Computed values

gas-phase ion-pair formation e⁻ + BMe(AsH3) → B(AsH3)⁺ + CH3⁻ + e⁻ / B2GP-PLYP-D3(BJ)//ωB97X-D3(BJ) (remark: not checked against measurements; a ground state's spin is unsure) / 0 K thermochemical threshold energy 10.49 eV
fluorinated wurtzite ZnO(10-10), with 11.9 F per nm², ligand transfer F* + Si(CH3)3(NMe2) → NMe2* + SiF(CH3)3, which hands NMe2 to a top Zn atom (originally bonded to 4 F and 1 O), 1.34 nm² cell / r2SCAN+rVV10 (remark: not checked against measurements; the surface is metastable, as it has a lower form) / adsorption energy before reaction (negative if bound) -1.62 eV / ΔE_rxn (separated reactants → separated products) -1.03 eV / net reaction energy including product desorption, relative to the separated reactants, for the lowest-energy surface form found -1.17 eV
HfSb (Cmcm), r2SCAN structure, axes a < b < c / r2SCAN + Boltzmann transport with a constant mean free path (remark: this method missed its lab check; the mean Hall coefficient's sign depends on the scattering that is assumed) / low-field ordinary Hall constant at 295 K for a field applied along the a direction (positive if hole-like) 1.25 ×10⁻¹⁰ m³/C / low-field ordinary Hall constant at 295 K for a field applied along the b direction (positive if hole-like) 6.61 ×10⁻¹⁰ m³/C / low-field ordinary Hall coeff. (295 K, B ∥ c, n-type negative) 2.02 ×10⁻¹⁰ m³/C / ordinary Hall coefficient R0 in the weak-field limit at 295 K, averaged over directions (negative for electron-like carriers) 3.29 ×10⁻¹⁰ m³/C
clean InP(001) with the (2×4) mixed-dimer reconstruction, neutral N atom on P's site, 2.77 nm² slab cell / RPBE//r2SCAN+rVV10 (remark: r2SCAN+rVV10 missed its lab check) / segregation energy from the seventh atomic layer to the third atomic layer (negative if favourable) -0.21 eV / segregation energy from the seventh atomic layer to the fifth atomic layer (negative if favourable) -0.11 eV
the reaction SiClOCH(CH2N(CH3)2)(CH3)* → SiOCH(CH2N(CH3)2)(CH3)* + Cl* on Si-terminated NiSi2(111) / harmonic transition-state theory on RPBE//rev-vdW-DF2 / log10 of the rate constant of the forward reaction in s⁻¹ at 200 °C 10.9 / log10 of the rate constant of the forward reaction in s⁻¹ at 300 °C 11.3 / log10 of the rate constant of the forward reaction in s⁻¹ at 400 °C 11.6 / log10 of the reverse rate coefficient in s⁻¹ per surface site at 300 °C, for unit coverages of the reacting species 9.0
substitutional fluorine impurity (F_O) in low-density (5.24 g cm⁻³) amorphous InGaZnO4, for EF at the conduction band minimum and ½F2 and ½O2 reservoirs, at the oxygen site formerly bound to gallium at 1.86 and 1.90 Å and zinc at 2.03 and 2.27 Å / HISS (remark: a learned potential made the glass; not checked against measurements; one site in one model) / charged-state formation energy (q = +1) 0.15 eV
gas-phase reaction Sr(OEt)2 → Sr(OH)(OEt) + C2H4 / r2SCAN-D4//PBE0-D3(BJ) (remark: not checked against measurements) / ΔH(298 K) of reaction 63.8 kJ/mol
Si-N bond-breaking reaction in wet etching of silicon nitride by aqueous HF plus H3O⁺ (cluster model SiF3-NHSiH3), 3 extra explicit H2O, [preassociated etchant] = 1 M, associative mechanism / LC-ωPBE-D3(BJ)/SMD//B3LYP-D4 (remark: this method missed its lab check; no saddle was found, so a constrained structure stands in for it) / Gibbs free energy of TS3 (Si-N bond cleavage) relative to the separated reactants at 25 °C 18.5 kJ/mol
[In(NO3)(OH)(H2O)4]⁺(aq), octahedral, singlet, ligand bound by 1 O; ligand, in any protonation state: nitrate / ωB97M-V/SMD//B3LYP-D4 with no outer waters / E(HOMO) -10.812 eV / energy of the lowest unoccupied molecular orbital (which may be diffuse) 0.072 eV / continuum-model energy of solvation -401.4 kJ/mol / electric dipole moment μ (centre-of-mass origin) 6.55 D
ZrCl(H2O)7³⁺ (aq), spin singlet, dodecahedral coordination / B3LYP-D4/C-PCM with 12 explicit outer waters / Zr–Cl bond length (avg.) 2.546 Å / mean Zr–O(water) bond distance 2.240 Å / number of hydrogen bonds accepted from the solute by outer-shell water molecules 13 / number of H-bonds accepted by the solute from the outer waters 0.00
reaction Ir(EtCp)(cod)* → Ir(cyclo[C(CHCH3)CHCHCHCH])(cod)* + H* on Ir(111) precovered with 7.4 O per nm², 1.61 nm² cell, cod: 1,5-cyclooctadiene / harmonic transition-state theory on optB88-vdW//rev-vdW-DF2 (remark: the same calculation in rev-vdW-DF2 missed its lab check on clean surfaces' barriers; includes a transfer of charge that depends on the cell, and is probably overstated; may be too fast, as any rise to the separated fragments isn't counted) / log10 of the rate constant of the forward reaction in s⁻¹ at 200 °C 0.0 / log10 of the rate constant of the forward reaction in s⁻¹ at 300 °C 2.2 / log10 of the rate constant of the forward reaction in s⁻¹ at 400 °C 3.8
Zr-substituted α-PbO2-type TiO2 (1 Zr_Ti per 16 f.u.), fully relaxed, space group C2 / HSE06 on r2SCAN+rVV10 geometries (remark: not checked against measurements; the α-PbO2-type cell's phonons weren't tested) / computed E_gap 4.30 eV
monoclinic ordered Ga0.125Al0.875N (Cm), point defect P_i, alloy with an ordered atomic arrangement / r2SCAN (remark: this charge state isn't settled) / nearest-neighbor P-N distance (charge state +5) 1.65 Å / nearest-neighbor P-N distance (charge state +3) 1.72 Å / nearest-neighbor P-N distance (charge state 0) 1.62 Å / nearest-neighbor P-N distance (charge state -1) 1.70 Å
wurtzite AlN with Mg on 8.33% of the cation sites and Hf on 8.33% of the cation sites, (0001) film at -2% biaxial strain, one quasi-random Al40Mg4Hf4N48 cell / r2SCAN+rVV10 / effective coordination number of aluminum 4.0 / d_mean(Al), bond length 1.878 Å / effective coordination number of magnesium 4.0 / d_mean(Mg), bond length 2.029 Å / effective coordination number of hafnium 4.0 / d_mean(Hf), bond length 2.021 Å
(111) face of silicon with one hydrogen atom bonded to each outermost atom, recoil ejection of SiH from the surface, SiH group with 3 Si–Si bonds to the solid and its Si at 1.50 Å below the outermost atom, launched as a whole along the outward normal, 1.15 nm² surface cell, T = 0 K / HSE06 on r2SCAN geometries (remark: the same calculation in r2SCAN missed its lab check on differences between elements' cohesive energies) / rigid separation energy of neutral SiH from the surface (no atoms relaxed) 7.10 eV
NiSi(010) slab with one Pt atom substituted at the Si site 5.0 Å below its Ni/Si-terminated surface, axis convention b < a < c / RPBE on rescaled rev-vdW-DF2 geometries (remark: the same calculation in rev-vdW-DF2 missed its lab check on pure metals) / substitution energy of Pt for Si relative to bulk Pt and bulk Si 1.38 eV